Relaxed structures from a DFT study of Cu6Sn5 (C2/c); η′-phase structure, axes b < c < a, β = 98°, in shear on (110) along [1-10]

They can include metastable forms, forms that only their symmetry keeps from distorting, and reference structures, such as a clean host or a free molecule. Many lattices were held, and may come from another functional.

The crystal (Cu6Sn5), relaxed in r2SCAN with its shear strain held at 1.4% and its other strains free:
{"group": "P-1", "cell": {"a": 6.596, "b": 6.632, "c": 9.799, "alpha": 82.98, "beta": 83.02, "gamma": 66.38}, "sites": [["Cu", "1a", 0, 0, 0], ["Cu", "1b", 0, 0, 0.5], ["Cu", "2i", 0.1622, 0.8375, 0.25], ["Cu", "2i", 0.1889, 0.1974, 0.109], ["Cu", "2i", 0.1972, 0.1895, 0.6088], ["Cu", "2i", 0.3738, 0.4231, 0.2037], ["Cu", "2i", 0.4233, 0.3741, 0.7035], ["Sn", "2i", 0.0576, 0.3692, 0.8572], ["Sn", "2i", 0.1988, 0.8014, 0.7496], ["Sn", "2i", 0.2289, 0.5534, 0.4705], ["Sn", "2i", 0.3693, 0.0575, 0.357], ["Sn", "2i", 0.4466, 0.7709, 0.0296]]}

The crystal (Cu6Sn5), relaxed in r2SCAN with its shear strain held at 3.5% and its other strains free:
{"group": "P-1", "cell": {"a": 6.596, "b": 6.688, "c": 9.798, "alpha": 83.02, "beta": 83.11, "gamma": 65.4}, "sites": [["Cu", "1a", 0, 0, 0], ["Cu", "1b", 0, 0, 0.5], ["Cu", "2i", 0.1629, 0.8361, 0.2501], ["Cu", "2i", 0.1882, 0.197, 0.1092], ["Cu", "2i", 0.1965, 0.1896, 0.6086], ["Cu", "2i", 0.3736, 0.4218, 0.2043], ["Cu", "2i", 0.4223, 0.3744, 0.7038], ["Sn", "2i", 0.0581, 0.3677, 0.8573], ["Sn", "2i", 0.1987, 0.8015, 0.749], ["Sn", "2i", 0.2297, 0.5518, 0.4704], ["Sn", "2i", 0.368, 0.0576, 0.3567], ["Sn", "2i", 0.4482, 0.77, 0.0297]]}

The crystal (Cu6Sn5), relaxed in r2SCAN with its shear strain held at 7% and its other strains free:
{"group": "P-1", "cell": {"a": 6.595, "b": 6.791, "c": 9.801, "alpha": 83.09, "beta": 83.14, "gamma": 63.83}, "sites": [["Cu", "1a", 0, 0, 0], ["Cu", "1b", 0, 0, 0.5], ["Cu", "2i", 0.1627, 0.8326, 0.25], ["Cu", "2i", 0.1873, 0.1958, 0.1092], ["Cu", "2i", 0.1958, 0.1893, 0.6085], ["Cu", "2i", 0.3727, 0.4194, 0.2054], ["Cu", "2i", 0.4209, 0.3749, 0.7042], ["Sn", "2i", 0.0593, 0.3658, 0.8577], ["Sn", "2i", 0.1984, 0.8011, 0.7479], ["Sn", "2i", 0.2315, 0.5492, 0.4704], ["Sn", "2i", 0.365, 0.0576, 0.3562], ["Sn", "2i", 0.4504, 0.7691, 0.0298]]}

The crystal (Cu6Sn5), relaxed in r2SCAN with its shear strain held at 10.5% and its other strains free:
{"group": "P-1", "cell": {"a": 6.594, "b": 6.908, "c": 9.799, "alpha": 83.33, "beta": 83.22, "gamma": 62.35}, "sites": [["Cu", "1a", 0, 0, 0], ["Cu", "1b", 0, 0, 0.5], ["Cu", "2i", 0.162, 0.8276, 0.2497], ["Cu", "2i", 0.1859, 0.1948, 0.1092], ["Cu", "2i", 0.1949, 0.1895, 0.6083], ["Cu", "2i", 0.3713, 0.4149, 0.2073], ["Cu", "2i", 0.42, 0.3753, 0.7049], ["Sn", "2i", 0.0607, 0.3642, 0.8582], ["Sn", "2i", 0.1974, 0.8007, 0.7466], ["Sn", "2i", 0.2336, 0.5469, 0.4707], ["Sn", "2i", 0.3619, 0.0569, 0.3555], ["Sn", "2i", 0.4527, 0.7691, 0.0299]]}

The crystal (Cu6Sn5), relaxed in r2SCAN with its shear strain held at 14% and its other strains free:
{"group": "P-1", "cell": {"a": 6.608, "b": 6.922, "c": 9.783, "alpha": 90.01, "beta": 96.77, "gamma": 117.4}, "sites": [["Cu", "1a", 0, 0, 0], ["Cu", "1b", 0, 0, 0.5], ["Cu", "2i", 0.0167, 0.1783, 0.2491], ["Cu", "2i", 0.2062, 0.6249, 0.7061], ["Cu", "2i", 0.2216, 0.5917, 0.2098], ["Cu", "2i", 0.3786, 0.195, 0.8907], ["Cu", "2i", 0.3828, 0.189, 0.3916], ["Sn", "2i", 0.0041, 0.2, 0.7461], ["Sn", "2i", 0.2193, 0.4553, 0.471], ["Sn", "2i", 0.2272, 0.7723, 0.9706], ["Sn", "2i", 0.4148, 0.0556, 0.645], ["Sn", "2i", 0.4239, 0.3627, 0.1413]]}

The crystal (Cu6Sn5), relaxed in r2SCAN with its shear strain held at 21% and its other strains free:
{"group": "P-1", "cell": {"a": 6.701, "b": 6.787, "c": 9.738, "alpha": 88.75, "beta": 82.98, "gamma": 65.48}, "sites": [["Cu", "1a", 0, 0, 0], ["Cu", "1b", 0, 0, 0.5], ["Cu", "2i", 0.016, 0.8112, 0.7511], ["Cu", "2i", 0.2273, 0.3701, 0.2889], ["Cu", "2i", 0.249, 0.3872, 0.7823], ["Cu", "2i", 0.3647, 0.8232, 0.613], ["Cu", "2i", 0.3724, 0.7996, 0.1129], ["Sn", "2i", 0.0044, 0.7977, 0.2553], ["Sn", "2i", 0.2157, 0.5427, 0.5279], ["Sn", "2i", 0.2469, 0.2162, 0.0278], ["Sn", "2i", 0.4052, 0.6489, 0.863], ["Sn", "2i", 0.4053, 0.9481, 0.3562]]}

The crystal (Cu6Sn5), relaxed in r2SCAN with its shear strain held at 19.25% and its other strains free:
{"group": "P-1", "cell": {"a": 6.669, "b": 6.827, "c": 9.743, "alpha": 89.19, "beta": 83.14, "gamma": 64.82}, "sites": [["Cu", "1a", 0, 0, 0], ["Cu", "1b", 0, 0, 0.5], ["Cu", "2i", 0.0188, 0.8135, 0.7511], ["Cu", "2i", 0.2187, 0.3719, 0.2903], ["Cu", "2i", 0.2401, 0.3936, 0.7844], ["Cu", "2i", 0.3716, 0.8181, 0.6111], ["Cu", "2i", 0.375, 0.8014, 0.1113], ["Sn", "2i", 0.0056, 0.7985, 0.2545], ["Sn", "2i", 0.2169, 0.5429, 0.528], ["Sn", "2i", 0.2417, 0.2181, 0.0281], ["Sn", "2i", 0.4083, 0.9472, 0.3556], ["Sn", "2i", 0.4134, 0.6437, 0.8612]]}

The crystal (Cu6Sn5), relaxed in r2SCAN with its shear strain held at 17.5% and its other strains free:
{"group": "P-1", "cell": {"a": 6.644, "b": 6.862, "c": 9.753, "alpha": 89.54, "beta": 83.21, "gamma": 64.11}, "sites": [["Cu", "1a", 0, 0, 0], ["Cu", "1b", 0, 0, 0.5], ["Cu", "2i", 0.0195, 0.816, 0.7513], ["Cu", "2i", 0.2129, 0.3732, 0.2915], ["Cu", "2i", 0.233, 0.3989, 0.7863], ["Cu", "2i", 0.3764, 0.8032, 0.1103], ["Cu", "2i", 0.3766, 0.8147, 0.6099], ["Sn", "2i", 0.0061, 0.799, 0.2541], ["Sn", "2i", 0.218, 0.5434, 0.5282], ["Sn", "2i", 0.2368, 0.2211, 0.0283], ["Sn", "2i", 0.4108, 0.9463, 0.3553], ["Sn", "2i", 0.4186, 0.6403, 0.86]]}

The crystal (Cu6Sn5), relaxed in PBEsol with its shear strain held at 1.4% and its other strains free:
{"group": "P-1", "cell": {"a": 6.558, "b": 6.593, "c": 9.747, "alpha": 82.94, "beta": 82.97, "gamma": 66.42}, "sites": [["Cu", "1a", 0, 0, 0], ["Cu", "1b", 0, 0, 0.5], ["Cu", "2i", 0.1607, 0.839, 0.25], ["Cu", "2i", 0.1887, 0.1971, 0.11], ["Cu", "2i", 0.197, 0.1892, 0.6097], ["Cu", "2i", 0.3712, 0.4254, 0.2039], ["Cu", "2i", 0.4255, 0.3714, 0.7037], ["Sn", "2i", 0.0586, 0.3681, 0.8576], ["Sn", "2i", 0.2006, 0.7994, 0.7496], ["Sn", "2i", 0.2292, 0.5534, 0.4712], ["Sn", "2i", 0.3682, 0.0585, 0.3574], ["Sn", "2i", 0.4466, 0.7705, 0.0288]]}

The crystal (Cu6Sn5), relaxed in PBEsol with its shear strain held at 3.5% and its other strains free:
{"group": "P-1", "cell": {"a": 6.559, "b": 6.647, "c": 9.748, "alpha": 82.97, "beta": 83.04, "gamma": 65.43}, "sites": [["Cu", "1a", 0, 0, 0], ["Cu", "1b", 0, 0, 0.5], ["Cu", "2i", 0.1614, 0.8377, 0.25], ["Cu", "2i", 0.1881, 0.1965, 0.1101], ["Cu", "2i", 0.1963, 0.1892, 0.6096], ["Cu", "2i", 0.3711, 0.4242, 0.2046], ["Cu", "2i", 0.4244, 0.3718, 0.7039], ["Sn", "2i", 0.059, 0.3666, 0.8578], ["Sn", "2i", 0.2006, 0.7995, 0.7489], ["Sn", "2i", 0.23, 0.5517, 0.4711], ["Sn", "2i", 0.3669, 0.0586, 0.3572], ["Sn", "2i", 0.4481, 0.7694, 0.0289]]}

The crystal (Cu6Sn5), relaxed in PBEsol with its shear strain held at 7% and its other strains free:
{"group": "P-1", "cell": {"a": 6.56, "b": 6.746, "c": 9.754, "alpha": 83.02, "beta": 83.05, "gamma": 63.84}, "sites": [["Cu", "1a", 0, 0, 0], ["Cu", "1b", 0, 0, 0.5], ["Cu", "2i", 0.162, 0.8347, 0.25], ["Cu", "2i", 0.187, 0.1954, 0.1103], ["Cu", "2i", 0.1953, 0.1888, 0.6095], ["Cu", "2i", 0.3703, 0.4219, 0.2058], ["Cu", "2i", 0.4226, 0.3723, 0.7045], ["Sn", "2i", 0.0599, 0.3641, 0.8583], ["Sn", "2i", 0.2005, 0.7993, 0.7477], ["Sn", "2i", 0.2317, 0.5489, 0.4711], ["Sn", "2i", 0.364, 0.0587, 0.3566], ["Sn", "2i", 0.4506, 0.7678, 0.0289]]}

The crystal (Cu6Sn5), relaxed in PBEsol with its shear strain held at 10.5% and its other strains free:
{"group": "P-1", "cell": {"a": 6.558, "b": 6.859, "c": 9.754, "alpha": 83.2, "beta": 83.06, "gamma": 62.33}, "sites": [["Cu", "1a", 0, 0, 0], ["Cu", "1b", 0, 0, 0.5], ["Cu", "2i", 0.1617, 0.8303, 0.25], ["Cu", "2i", 0.1856, 0.1942, 0.1103], ["Cu", "2i", 0.1946, 0.1884, 0.6094], ["Cu", "2i", 0.369, 0.4185, 0.2072], ["Cu", "2i", 0.4209, 0.3725, 0.705], ["Sn", "2i", 0.0611, 0.3618, 0.859], ["Sn", "2i", 0.1999, 0.7987, 0.7464], ["Sn", "2i", 0.2336, 0.5464, 0.4712], ["Sn", "2i", 0.3611, 0.0586, 0.3559], ["Sn", "2i", 0.453, 0.7671, 0.029]]}

The crystal (Cu6Sn5), relaxed in PBEsol with its shear strain held at 14% and its other strains free:
{"group": "P-1", "cell": {"a": 6.571, "b": 6.872, "c": 9.743, "alpha": 89.92, "beta": 83.05, "gamma": 62.52}, "sites": [["Cu", "1a", 0, 0, 0], ["Cu", "1b", 0, 0, 0.5], ["Cu", "2i", 0.0136, 0.8249, 0.7501], ["Cu", "2i", 0.2085, 0.3724, 0.294], ["Cu", "2i", 0.2192, 0.4131, 0.7907], ["Cu", "2i", 0.3777, 0.8062, 0.1103], ["Cu", "2i", 0.3814, 0.8122, 0.6094], ["Sn", "2i", 0.0031, 0.7981, 0.2545], ["Sn", "2i", 0.2206, 0.5437, 0.5284], ["Sn", "2i", 0.2233, 0.232, 0.0289], ["Sn", "2i", 0.4165, 0.942, 0.3551], ["Sn", "2i", 0.4213, 0.6406, 0.8598]]}

The crystal (Cu6Sn5), relaxed in PBEsol with its shear strain held at 21% and its other strains free:
{"group": "P-1", "cell": {"a": 6.653, "b": 6.707, "c": 9.729, "alpha": 88.26, "beta": 82.62, "gamma": 65.36}, "sites": [["Cu", "1a", 0, 0, 0], ["Cu", "1b", 0, 0, 0.5], ["Cu", "2i", 0.0149, 0.8117, 0.7479], ["Cu", "2i", 0.2304, 0.3695, 0.2881], ["Cu", "2i", 0.246, 0.3944, 0.7831], ["Cu", "2i", 0.3679, 0.8203, 0.6129], ["Cu", "2i", 0.3705, 0.8025, 0.1145], ["Sn", "2i", 0.0001, 0.2016, 0.7428], ["Sn", "2i", 0.2222, 0.5381, 0.5258], ["Sn", "2i", 0.2374, 0.2269, 0.0283], ["Sn", "2i", 0.4, 0.656, 0.8662], ["Sn", "2i", 0.4078, 0.9446, 0.3554]]}

The crystal (Cu6Sn5), relaxed in PBEsol with its shear strain held at 19.25% and its other strains free:
{"group": "P-1", "cell": {"a": 6.623, "b": 6.756, "c": 9.725, "alpha": 88.89, "beta": 82.8, "gamma": 64.72}, "sites": [["Cu", "1a", 0, 0, 0], ["Cu", "1b", 0, 0, 0.5], ["Cu", "2i", 0.0169, 0.8162, 0.7488], ["Cu", "2i", 0.2202, 0.3702, 0.2908], ["Cu", "2i", 0.235, 0.4017, 0.7859], ["Cu", "2i", 0.3725, 0.8178, 0.6113], ["Cu", "2i", 0.3745, 0.8041, 0.1119], ["Sn", "2i", 0.0036, 0.7975, 0.2557], ["Sn", "2i", 0.2213, 0.5398, 0.5268], ["Sn", "2i", 0.2317, 0.2286, 0.0287], ["Sn", "2i", 0.4102, 0.6494, 0.8631], ["Sn", "2i", 0.4114, 0.943, 0.3547]]}

The crystal (Cu6Sn5), relaxed in PBEsol with its shear strain held at 17.5% and its other strains free:
{"group": "P-1", "cell": {"a": 6.599, "b": 6.797, "c": 9.729, "alpha": 89.37, "beta": 82.93, "gamma": 64.03}, "sites": [["Cu", "1a", 0, 0, 0], ["Cu", "1b", 0, 0, 0.5], ["Cu", "2i", 0.0167, 0.8193, 0.7494], ["Cu", "2i", 0.215, 0.371, 0.2922], ["Cu", "2i", 0.2288, 0.4061, 0.7877], ["Cu", "2i", 0.3756, 0.8057, 0.1109], ["Cu", "2i", 0.3766, 0.8152, 0.6104], ["Sn", "2i", 0.0043, 0.7974, 0.2551], ["Sn", "2i", 0.2208, 0.5413, 0.5275], ["Sn", "2i", 0.2281, 0.2301, 0.0287], ["Sn", "2i", 0.4135, 0.9425, 0.3547], ["Sn", "2i", 0.4156, 0.6454, 0.8615]]}

The crystal (Cu6Sn5), relaxed in RPBE with its shear strain held at 1.4% and its other strains free:
{"group": "P-1", "cell": {"a": 6.761, "b": 6.794, "c": 10.048, "alpha": 82.91, "beta": 82.95, "gamma": 66.41}, "sites": [["Cu", "1a", 0, 0, 0], ["Cu", "1b", 0, 0, 0.5], ["Cu", "2i", 0.1608, 0.839, 0.25], ["Cu", "2i", 0.1881, 0.1977, 0.1098], ["Cu", "2i", 0.1975, 0.1885, 0.6096], ["Cu", "2i", 0.3706, 0.4256, 0.2043], ["Cu", "2i", 0.4257, 0.3708, 0.704], ["Sn", "2i", 0.0588, 0.3679, 0.8574], ["Sn", "2i", 0.2009, 0.7992, 0.7496], ["Sn", "2i", 0.2284, 0.5537, 0.4715], ["Sn", "2i", 0.3679, 0.0587, 0.3572], ["Sn", "2i", 0.4463, 0.7713, 0.0285]]}

The crystal (Cu6Sn5), relaxed in RPBE with its shear strain held at 3.5% and its other strains free:
{"group": "P-1", "cell": {"a": 6.763, "b": 6.849, "c": 10.047, "alpha": 82.96, "beta": 83.02, "gamma": 65.41}, "sites": [["Cu", "1a", 0, 0, 0], ["Cu", "1b", 0, 0, 0.5], ["Cu", "2i", 0.1615, 0.8377, 0.2501], ["Cu", "2i", 0.1876, 0.197, 0.11], ["Cu", "2i", 0.1968, 0.1884, 0.6095], ["Cu", "2i", 0.3707, 0.4243, 0.2048], ["Cu", "2i", 0.4246, 0.3713, 0.7042], ["Sn", "2i", 0.0591, 0.3664, 0.8575], ["Sn", "2i", 0.2007, 0.7994, 0.749], ["Sn", "2i", 0.2293, 0.5519, 0.4714], ["Sn", "2i", 0.3665, 0.0589, 0.357], ["Sn", "2i", 0.448, 0.7701, 0.0287]]}

The crystal (Cu6Sn5), relaxed in RPBE with its shear strain held at 7% and its other strains free:
{"group": "P-1", "cell": {"a": 6.76, "b": 6.95, "c": 10.057, "alpha": 82.99, "beta": 83.03, "gamma": 63.82}, "sites": [["Cu", "1a", 0, 0, 0], ["Cu", "1b", 0, 0, 0.5], ["Cu", "2i", 0.1621, 0.8346, 0.2501], ["Cu", "2i", 0.1863, 0.1958, 0.1102], ["Cu", "2i", 0.1959, 0.1879, 0.6094], ["Cu", "2i", 0.3701, 0.4219, 0.2059], ["Cu", "2i", 0.4225, 0.3718, 0.7048], ["Sn", "2i", 0.06, 0.3638, 0.8582], ["Sn", "2i", 0.2005, 0.7992, 0.7476], ["Sn", "2i", 0.2313, 0.549, 0.4713], ["Sn", "2i", 0.3635, 0.0591, 0.3565], ["Sn", "2i", 0.4507, 0.7684, 0.0289]]}

The crystal (Cu6Sn5), relaxed in RPBE with its shear strain held at 10.5% and its other strains free:
{"group": "P-1", "cell": {"a": 6.758, "b": 7.069, "c": 10.055, "alpha": 83.16, "beta": 83.05, "gamma": 62.34}, "sites": [["Cu", "1a", 0, 0, 0], ["Cu", "1b", 0, 0, 0.5], ["Cu", "2i", 0.1616, 0.8303, 0.25], ["Cu", "2i", 0.1849, 0.1948, 0.1101], ["Cu", "2i", 0.1951, 0.1876, 0.6092], ["Cu", "2i", 0.3691, 0.4186, 0.2071], ["Cu", "2i", 0.4212, 0.3718, 0.705], ["Sn", "2i", 0.0613, 0.3617, 0.8588], ["Sn", "2i", 0.1998, 0.7984, 0.7461], ["Sn", "2i", 0.2332, 0.5467, 0.4714], ["Sn", "2i", 0.3605, 0.0591, 0.3557], ["Sn", "2i", 0.4529, 0.7678, 0.0292]]}

The crystal (Cu6Sn5), relaxed in RPBE with its shear strain held at 14% and its other strains free:
{"group": "P-1", "cell": {"a": 6.771, "b": 7.085, "c": 10.043, "alpha": 89.88, "beta": 83.02, "gamma": 62.54}, "sites": [["Cu", "1a", 0, 0, 0], ["Cu", "1b", 0, 0, 0.5], ["Cu", "2i", 0.0139, 0.8246, 0.7501], ["Cu", "2i", 0.2091, 0.3717, 0.2938], ["Cu", "2i", 0.2193, 0.4129, 0.7907], ["Cu", "2i", 0.3774, 0.8055, 0.1101], ["Cu", "2i", 0.3806, 0.8135, 0.6093], ["Sn", "2i", 0.0035, 0.798, 0.2545], ["Sn", "2i", 0.2205, 0.5442, 0.5282], ["Sn", "2i", 0.2252, 0.2301, 0.0291], ["Sn", "2i", 0.4165, 0.9416, 0.3548], ["Sn", "2i", 0.4213, 0.6404, 0.8596]]}

The crystal (Cu6Sn5), relaxed in RPBE with its shear strain held at 21% and its other strains free:
{"group": "P-1", "cell": {"a": 6.849, "b": 6.926, "c": 10.026, "alpha": 88.05, "beta": 82.56, "gamma": 65.46}, "sites": [["Cu", "1a", 0, 0, 0], ["Cu", "1b", 0, 0, 0.5], ["Cu", "2i", 0.0161, 0.8109, 0.7479], ["Cu", "2i", 0.2295, 0.3697, 0.2882], ["Cu", "2i", 0.2458, 0.3943, 0.7833], ["Cu", "2i", 0.3681, 0.8213, 0.6124], ["Cu", "2i", 0.3705, 0.7997, 0.1145], ["Sn", "2i", 0.0012, 0.2007, 0.7421], ["Sn", "2i", 0.2217, 0.5395, 0.5256], ["Sn", "2i", 0.242, 0.2219, 0.0285], ["Sn", "2i", 0.4001, 0.6559, 0.8658], ["Sn", "2i", 0.4078, 0.9442, 0.3544]]}

The crystal (Cu6Sn5), relaxed in RPBE with its shear strain held at 19.25% and its other strains free:
{"group": "P-1", "cell": {"a": 6.821, "b": 6.97, "c": 10.027, "alpha": 88.72, "beta": 82.74, "gamma": 64.78}, "sites": [["Cu", "1a", 0, 0, 0], ["Cu", "1b", 0, 0, 0.5], ["Cu", "2i", 0.0182, 0.8153, 0.749], ["Cu", "2i", 0.2194, 0.3702, 0.2908], ["Cu", "2i", 0.2359, 0.4008, 0.7859], ["Cu", "2i", 0.373, 0.8186, 0.6109], ["Cu", "2i", 0.3741, 0.802, 0.1119], ["Sn", "2i", 0.0026, 0.798, 0.2563], ["Sn", "2i", 0.2209, 0.5408, 0.5267], ["Sn", "2i", 0.2355, 0.2246, 0.0288], ["Sn", "2i", 0.4106, 0.9429, 0.354], ["Sn", "2i", 0.4108, 0.649, 0.8627]]}

The crystal (Cu6Sn5), relaxed in RPBE with its shear strain held at 17.5% and its other strains free:
{"group": "P-1", "cell": {"a": 6.803, "b": 7.012, "c": 10.028, "alpha": 89.23, "beta": 82.91, "gamma": 64.05}, "sites": [["Cu", "1a", 0, 0, 0], ["Cu", "1b", 0, 0, 0.5], ["Cu", "2i", 0.0174, 0.8188, 0.7496], ["Cu", "2i", 0.2151, 0.3705, 0.292], ["Cu", "2i", 0.2297, 0.4051, 0.7874], ["Cu", "2i", 0.3755, 0.8039, 0.1108], ["Cu", "2i", 0.3762, 0.8164, 0.6102], ["Sn", "2i", 0.0041, 0.7975, 0.2553], ["Sn", "2i", 0.2205, 0.5423, 0.5272], ["Sn", "2i", 0.2317, 0.2263, 0.0288], ["Sn", "2i", 0.4129, 0.9424, 0.3543], ["Sn", "2i", 0.4159, 0.6449, 0.8612]]}
